DFT results

Zr2Co2Al (Immm), (100) surface, 8.0 Å film
functional: DFT-LDA
work function: 4.46 eV

La₃Y₃PSb₅ (P1)
functional: TM
remark: doubtful: it includes the strain energy of another functional's geometry
energy of mixing from La6PSb5 and Y6PSb5 in the C2/m structure: 12.26 meV/atom